First-principles data

Formula	System	Functional	Remark	Result
ZnBr2 as a crystalline solid	framework structure, space group I41/acd, 16 formula units per primitive cell	r²SCAN-D4//rev-vdW-DF2	the same calculation in rev-vdW-DF2 missed its lab check on differences between like compounds; melting and decomposition are ignored	log10 vapour pressure (Pa) at 25 °C -10.2; log10 vapour pressure (Pa) at 250 °C 0.0; log10 vapour pressure (Pa) at 300 °C 1.1; log10 vapour pressure (Pa) at 350 °C 2.1; sublimation temperature at 1 Torr vapor pressure 623 K
TiO2 in non-crystalline form	reaction Ti-O + HCl → Ti-Cl + H-O of one molecule with one Ti-O bond, at one 2.08 Å bond picked for a low transition state and for a low product, with the attacked Ti bonded to 5 O, and the leaving O to 2 Ti at an angle of 143° to the bond	r²SCAN+rVV10	a learned potential made the glass; other bonds change too; the molecule falls apart with no barrier; the attacked bond doesn't fully break	reaction-energy zero-point correction ΔZPE (free gas and pristine glass as reference) 0.14 eV
bare, unpassivated NiSi(010) (space group No. 62, Pnma setting, b shortest)	surface Si atom (bonded to 4 Ni and Si, and to O of the adsorbate; level with the adsorbate-free surface's top heavy atom) beside intact adsorbed tBuOH, coverage 0.89 per nm²	r²SCAN ΔSCF on r²SCAN+rVV10 geometries	its lab check passed, but had no case like this; the thin slab distorts; the surface is metastable, as it has a lower form	Si 2p3/2 BE (vs. E_F, one-point calibration to experiment) 100.05 eV; Si 2p3/2 binding energy shift relative to the substrate peak 0.49 eV; initial-state term of ΔE_B(Si 2p3/2) relative to the substrate line 0.37 eV; Si 2p3/2 XPS shift due to final-state effects, measured from the substrate's own peak 0.12 eV
a free-standing (101) film of 6 cation layers cut from tetragonal (P42/nmc) ZrO2	indexed on a 3.6 × 3.6 × 5.2 Å cell, 1×2 cell, bare, doped with 2 Al for Zr and 1 O vacancy per 91 Å² cell, dopants in the outermost cation layer	LDA on r²SCAN+rVV10 geometries	not checked against measurements	energy to dissolve Al from α-alumina, with the displaced host cations forming monoclinic ZrO2 0.820 eV per Al; Δ(E_vac,near − E_vac,far) on doping (faces near to and far from the dopants) 0.06 eV
am-Ga2O3	Ga atom (bonded to 4 O; 3.04 Å from the defect) at interstitial H (charge -1; as H on metal; nearest metals Ga at 1.5 Å, Ga at 2.5 Å, Ga at 2.8 Å, Ga at 3.0 Å and Ga at 3.2 Å)	r²SCAN	such values missed their lab check; a learned potential made the glass; usually not the lowest form at this charge; includes a lasting rearrangement of the glass	⁷¹Ga NMR quadrupolar coupling parameter C_Q -7.3 MHz; electric-field-gradient (EFG) asymmetry η 0.50
structurally amorphous LaSi2	melt-quenched	GGA-PBEsol	a learned potential made the glass	density 4.81 g cm⁻³; volume change from the I41/amd crystal with as many atoms (uncertain by 0.5 points or more) 6.8 %
structurally amorphous Ru72Al18C10	melt-quenched, atoms at rest	LDA + Kubo-Greenwood on PBEsol geometries	the same calculation in r2SCAN missed its lab check on glasses; some light atoms bonded to each other; a learned potential made the glass	residual resistivity ρ_0 130 μΩ cm
transition state of the gas-phase abstraction Co(acac)2 + Cl → Co(CH3C(O)CHC(CH2)O)(acac) + HCl	quintet path; acac: acetylacetonate	ωB97X-D3(BJ)	-	imaginary frequency magnitude 1044 cm-1; internuclear distance R(C–Cl) of the additional bond between the two reactant fragments 2.83 angstrom; MBO(C–Cl) for the additional bond between reactants 1 and 2 0.13; Hirshfeld fragment charge (first reactant) 0.19 e; α minus β electron population on the first reactant's atoms 3.56
amorphous In-Ga-Zn oxide (In:Ga:Zn = 1:3:2)	O atom (bonded to 2 Ga and 2 Zn; to 2 Ga and 1 Zn without the defect; 3.07 Å from the defect) at an O vacancy holding one H (charge +1; as H on metal; the missing O was bonded to 2 Ga and 1 Zn; nearest metals Ga at 1.8 Å, Zn at 2.0 Å, Ga at 2.8 Å, Zn at 3.3 Å and Ga at 3.5 Å)	r²SCAN	such values missed their lab check; a learned potential made the glass; includes a lasting rearrangement of the glass	oxygen-17 quadrupolar coupling C_Q -3.14 MHz; electric-field-gradient (EFG) asymmetry η 0.48
O vacancy with one H inside, in amorphous SnZnO (cation ratio Sn:Zn = 2:1)	mean over sites, Fermi level at the conduction band minimum, against ½O2 and ½H2	HISS	a learned potential made the glass; not checked against measurements; some of its traps are shallow in r2SCAN, and may ionise in a larger cell; at some sites another trap is over 1 eV lower	E_form, charge state -1 4.20 eV
pre-reactive complex for the protonolysis reaction SiH2IOH + H2O → SiH2(OH)2 + HI in the gas phase	singlet	r²SCAN-D4//ωB97X-D3(BJ)	not checked against measurements	enthalpy change from the free reactants at 298 K -31.2 kJ/mol
zincblende zinc sulfide	aluminum on the zinc site adjacent to hydrogen at an interstitial site, charge 0, C3v symmetry	r²SCAN	-	bond length r(Al–H) at the defect centre (64-site cell, one-point Brillouin-zone sampling) 1.637 angstrom; total magnetic moment (spin contribution) 0 μB
SiH3N(CH3)2 coadsorbed with a pre-existing CH3 adlayer (8.8 per nm²) on Si-terminated C54-TiSi2(111)	1.36 nm² cell	r²SCAN+rVV10//rev-vdW-DF2	may include a further rebuilding of the surface; a rough estimate, and no saddle	energy required to push the molecule through the adsorbed layer, relative to the gas 0.83 eV
single cobalt adatom at the B-type step edge, with its triangular microfacet, on gold (111)	-	RPBE	the same calculation in r2SCAN+rVV10 missed its lab check on metal adatoms	E_ads(step foot) relative to the gas-phase atom (negative = exothermic) -2.921 eV
substitutional nitrogen impurity (N_O) in an amorphous oxide of In and Zn in the atomic ratio 1:2	at an O site originally bonded to Zn at 1.94 Å, In at 2.17 Å, In at 2.17 Å, Zn at 2.32 Å	HSE	a learned potential made the glass; not checked against measurements, and a related check on crystals missed; a single hole may be bound too weakly; one site in one model; includes a lasting rearrangement of the glass	effective U parameter (correlation energy) 0.65 eV
slab model of the monoclinic Hf0.5Zr0.5O2 (-111) surface (P21/c, free-standing, 6 cation layers)	Hf and Zr in alternate planes, 2×1 cell, bare, doped with 1 Si for Hf per 88 Å² cell, dopants in the outermost cation layer	r²SCAN+rVV10	not checked against measurements	average bond-vector distortion on doping, cation layer 1 counted from the dopant side 0.38 angstrom; average bond-vector distortion on doping, cation layer 2 counted from the dopant side 0.09 angstrom; average bond-vector distortion on doping, cation layer 3 counted from the dopant side 0.04 angstrom; average bond-vector distortion on doping, cation layer 4 counted from the dopant side 0.01 angstrom; average bond-vector distortion on doping, cation layer 5 counted from the dopant side 0.00 angstrom; average bond-vector distortion on doping, cation layer 6 counted from the dopant side 0.00 angstrom
initially bare ZrN(100), after adsorbing 9.5 Cl per nm²	reaction Cl(g) → Cl(surface), 0.84 nm² cell	RPBE//r²SCAN+rVV10	not checked against measurements	integral reaction energy at this coverage, averaged from zero coverage -3.46 eV
adsorbate-free Pt(111) surface	ordered monolayer of the alkyne C10H18 (R-C≡CH → RCC* + ½ H2, R = octyl), 5 molecules per nm², 1 per cell	BEEF-vdW on rev-vdW-DF2 geometries	not checked against measurements	reaction energy per molecule relative to the uncoated surface and gas-phase molecules (negative = favorable) -1.02 eV; work function Φ of the uncoated substrate 5.92 eV
elementary step Rh(CH2CHCH2)3* + * → Rh(CH2CHCH2)2* + CH2CHCH2* on Rh(100)	-	harmonic transition-state theory on optB88-vdW//rev-vdW-DF2	the same calculation in rev-vdW-DF2 missed its lab check on barriers; the path may not begin at the reactant's pose; it probably has a faster way to split; the saddle is mainly another motion than the bond's breaking	log10 of the reverse rate coefficient in s⁻¹ per surface site at 300 °C, for unit coverages of the reacting species 6.0; log10 of the reaction probability per incident gas molecule at 300 °C 0.0
GaN(0001), with H on three in four of the top Ga atoms	recoil ejection of N from the surface, kick along the outward normal to the N atom, which has 4 N-Ga bonds to the surface and lies 2.31 Å below the highest atom, 1.05 nm² cell at 0 K, one trajectory after a recoil of 11.93 eV	r²SCAN molecular dynamics	-	kinetic energy of the nitrogen atom's motion normal to the surface at 50.73 fs into the trajectory 0.85 eV; kinetic energy of the nitrogen atom's motion normal to the surface at 67.12 fs into the trajectory 0.54 eV; kinetic energy of the nitrogen atom's motion normal to the surface at 87.45 fs into the trajectory 0.36 eV
H-terminated Si(100)-(2×1) (one H per dimer atom)	one impact of a neutral 50 eV Ar atom, incident at 75° from the normal, on a line that passes 1.98 Å from H 1.4 Å above the top and 1.01 Å from H 1.4 Å above the top, slab at 0 K	r²SCAN molecular dynamics	not checked against measurements; one trajectory, not a mean	E_kin(reflected Ar) 30.27 eV; Ar energy retention on reflection 60.5 %; off-normal exit angle of the reflected Ar projectile 74 degrees; angular deflection of the scattered argon from its initial direction 31 degrees
diffusion of the interstitial O along the coincidence interface of C54 TiSi2(001) with bcc Ta(110)	matched at 6:15 surface cells, rotated by 10.7°, Ta strained by 1.6% and 0.2%, with a the shortest axis and c the longest	RPBE	the same calculation in r2SCAN missed its lab check; an idealized interface; the defect probably lies lower away from the interface	migration barrier E_m, [110] direction 1.71 eV; activation energy for in-plane migration normal to [110] 1.71 eV; migration barrier along the easiest direction, referenced to bulk 1.37 eV; migration barrier in the easiest direction minus the bulk's, plus the segregation energy -1.18 eV
diamond (carbon)	substitutional aluminum adjacent to substitutional tin, in its lowest form at each charge	DD-r²SCAN	the pair may not be bound	defect relaxation volume in charge state -1 at E_F = E_VBM 24.7 Å3; trace of the relaxation volume tensor for q = -1, E_F at the CBM 23.8 Å3; lower bound over defect orientations of the formation energy change per unit tensile biaxial strain in the (001) plane, charge -1, Fermi level at VBM -1366 meV/%; biaxial strain coefficient of the defect formation energy ((001) plane, tensile positive), highest value over all orientations, charge state -1, Fermi energy at the valence-band edge -1142 meV/%; rate of change of the formation energy with uniaxial-stress tensile strain along [110], q = -1, Fermi energy at the valence band edge, lowest value over orientations -749 meV/%; upper limit over orientations of the formation energy vs. tensile strain slope, uniaxial stress along [110], charge -1, Fermi energy at the valence band edge -475 meV/%
the aqueous cleavage of the Si-O bond of Si(OH)3-OH by water (helped by acetic acid)	3 further explicit waters, etchant at 1 mol/L, associative path	ωB97M-V/C-PCM//B3LYP-D4	this method missed its lab check; the change with temperature is unreliable	log10 of the reaction rate per bond in 1/s from the Eyring equation at 80 °C with 1 M etchant 0.2